DFT results

Task: estimate the PBEsol on HSE06 geometries result for Nᵢ–Oᵢ in 4H-carborundum (space group P6₃mc, hexagonal) (4H polytype, charge 0, spin 1/2, about Cs symmetry, nucleus: Si with 1 N at 1.72 Å and 3 C at 1.84 to 1.88 Å, 1.72 Å from the atom with the most spin) (remark: this charge is never the stable one).
Answer: net spin within the atom's Voronoi cell 0.003 electrons